First-principles data

tetragonal barium peroxide, F_O, 10% F doping; HSE; calculated energy gap between occupied and unoccupied states 1.697 eV; total magnetic moment per cell 1 μB; largest atomic spin magnetic moment 0.713 μB
body-centered cubic niobium, (110) surface plane, 4.7 Å thick film; GGA-PBEsol; density of states N(E) averaged over approximately E_F ± 0.2 eV 1.391 states/eV per atom
Cd1 Hg1 Se2 (P3m1), (11-20) surface plane, 8.7 Å thick film; GGA-PBEsol; calculated direct band gap 1.069 eV
anatase-type zirconia, (100) surface plane, 10.1 Å thick film; GGA-PBE; ionization energy 6.48 eV